Calculated properties

compound & symmetry & method & computed band gap [eV] \\
\hline
Ga$_2$CuPS$_2$ & I$\bar{4}$m2, No. 119 & sX-LDA & 1.53 \\